When Ba2TiTaO6 in P4/mmm (+2.4% uniaxial strain along [001]) is calculated with DFT-r2SCAN, the density of states N(E) averaged over approximately EF ± 0.2 eV is 0.248 states/eV per atom, the strain energy per atom is 5.378 meV/atom and the uniaxial stress (tension positive) is 5.440 GPa. When a nanosheet of WPI is calculated with DFT-PBE (remark: doubtful), the density of states N(E) averaged over approximately EF ± 0.2 eV is 0.513 states/eV per atom.